{"formula": "Ca2SnO4", "sg": "Pbam", "case": "Be substituting for Sn, 1 in 4", "xc": "DFT (PBEsol)", "total spin moment m_s of the cell [Bohr magnetons]": 2, "largest local magnetic moment (spin contribution) [Bohr magnetons]": 0.449}